Simulation summary

| formula | symmetry | system | method | remark | result |
|---|---|---|---|---|---|
| POFCl2 | P2_1/c | at 4 GPa | evGW0@PBEsol | - | theoretical smallest direct gap 9.070 eV |
| NbWAl | Cmcm | - | PET-OMat-S (machine-learned potential) | - | bulk modulus 184 GPa |
| MgC2 | P42/mnm | -0.8% biaxial strain in the (110) plane | MACE-MPA-0 (machine-learned potential) | - | volume 12.6 Å³/atom |
| Mg4SnSSe4 | R3m | - | HSE06 | - | electron effective mass 0.28 m_e |
| RbZnSb | P6_3/mmc | - | SevenNet-0+D3(BJ) (machine-learned potential) | without LO-TO splitting | highest zone-center phonon 158 cm-1 |
| WCuAl | Fmmm | - | SevenNet-0 (machine-learned potential) | doubtful: it relaxed to a cell whose proportions differ from the given one's by over 8% | formation energy -0.04 eV/atom |
| In3AlN2Sb2 | Pmm2 | - | PBEsol | - | formation energy 0.09 eV/atom |
| Zn2Al | Cmmm | - | SCAN+rVV10 | - | density of states within about 0.2 eV of the Fermi level 0.271 states/eV per atom |